DFT results

r²SCAN predicts that RuN2 (Pnnm) has a T$_c$ assuming an effective Coulomb repulsion μ* of 0.10 of 8.1 K and a T$_c$ assuming an effective Coulomb repulsion μ* of 0.16 of 3.4 K.

r²SCAN gives NiP (Cmc2$_1$, No. 36) a ρ (I ∥ a) at 300 K of 78 μΩ cm, a resistivity ρ$_b$ at T = 300 K of 69 μΩ cm and a resistivity parallel to c at 300 K of 28 μΩ cm.